Computed values

compound; space group; system; theory; work function [eV]
Sr2Pt(331) surface; Fm-3m, no. 225; -; r2SCAN+rVV10; 2.68
HfCd(001) surface; Cmcm, no. 63; -; DFT (PBEsol); 4.18
RuOsP(100) surface; Pnma, no. 62; -; DFT (r2SCAN); 5.00
LiRhAl2; Cmme; (111) surface; DFT (PBEsol); 3.13